Computed values

Within r2SCAN, GaFe4V (Cmmm) is found to have a number of 3d electrons per vanadium atom in filled states of 3.9, an occupied V 3d band centre relative to E_F of -2.30 eV, a number of 3d electrons per iron atom in filled states of 6.8, an occupied Fe 3d band centre relative to E_F of -2.63 eV, a number of 4s electrons per gallium atom in filled states of 1.3 and an occupied Ga 4s band centre relative to E_F of -7.73 eV.